{"compound": "α-GeTe", "system": "Cr_i", "method": "DD-RSH-CAM", "remark": "a lower state may be missing; a further charge may be stable; this method missed its lab check", "q_min (lowest stable charge state) [e]": 0.00}
{"compound": "InP", "system": "W_In", "method": "r²SCAN+rVV10 with HSE06 band edges", "q_min (lowest stable charge state) [e]": 0.00}
{"compound": "hexagonal BN", "system": "Si_i", "method": "r²SCAN+rVV10 with HSE06 band edges", "remark": "a lower state may be missing; a charge may not be stable", "q_min (lowest stable charge state) [e]": -3}
{"compound": "wurtzite CdSe", "space_group": "No. 186", "system": "N_Se", "method": "DD-RSH-CAM", "remark": "a lower state may be missing; a further charge may be stable; this method missed its lab check", "q_min (lowest stable charge state) [e]": -1}